DFT results

We ran optB88-vdW on V₃W₂Al (P4/mmm) and found that its density of states within about 0.2 eV of the Fermi level is 0.781 states/eV per atom. When CsTlRuF6 (F-43m) is calculated with PBEsol, the volume is 18.6 Å³/atom.